{"compound": "Hg2XeF6", "space_group": "Cmce", "system": "(151) surface", "method": "r2SCAN", "remark": "perhaps lowered by a distortion", "surface energy [J/m^2]": 0.2}
{"compound": "LaMn2", "space_group": "P4/nmm", "method": "r2SCAN+rVV10", "ρ_calc [g/cm^3]": 5.85, "E_hull (compound itself excluded from the hull) [meV atom⁻¹]": 139, "cohesive energy Ec [eV/atom]": 3.58, "N(EF) [per eV per atom]": 1.51}
{"compound": "CrFeGe", "space_group": "Pbcm", "method": "r2SCAN", "magnetization M [μ_B/atom]": 0.0}
{"compound": "Y2Sc2ZrP3", "space_group": "Pnma", "method": "r2SCAN+rVV10", "ρ_calc [g/cm^3]": 4.67, "N(EF) [per eV per atom]": 0.60}
{"compound": "Fe8O9(OH)6", "space_group": "C2/m", "method": "r2SCAN+U+rVV10", "volume [Å^3/atom]": 10}
{"compound": "Ag2SeO4 (silver selenate)", "space_group": "Fd-3m", "measured": "Ag2SeO4 (orthorhombic, Fddd): formation enthalpy = -431 kJ/mol (298 K)", "method": "r2SCAN", "formation energy from the elements [eV/atom]": -0.5}
{"compound": "InAsSe3", "space_group": "Pnma", "method": "r2SCAN+rVV10", "magnetization M [μ_B/atom]": 0.0}
{"compound": "TaNb3N4", "space_group": "P-6m2", "method": "a learned potential, quasi-harmonic to first order, on a structure that the potential relaxed and DFT didn't", "coefficient of linear thermal expansion parallel to c at 300 K (machine learning force field) [ppm/°C]": 3.7}
{"compound": "WMo2N", "space_group": "C2/m", "method": "r2SCAN", "ρ_calc [g/cm^3]": 12.53, "E_hull (compound itself excluded from the hull) [meV atom⁻¹]": 98, "cohesive energy Ec [eV/atom]": 6.18, "N(EF) [per eV per atom]": 0.50}
{"compound": "VMo2Cr", "space_group": "F-43m", "method": "r2SCAN", "maximum atomic magnetic moment μ_max [Bohr magnetons]": 1.73, "volume magnetization μ0M [T]": 0.11, "absolute value of the spin polarization at EF [%]": 17}
{"compound": "VO2(M1)", "space_group": "P21/c", "system": "no spin", "measured": "VO2 (P21/c): density = 4.65 g/cm³ (specific gravity)", "method": "r2SCAN+U", "ρ_calc [g/cm^3]": 4.74}
{"compound": "Cd6GaCr16GeAsS31", "space_group": "Cm", "method": "r2SCAN", "bulk elastic modulus [GPa]": 87}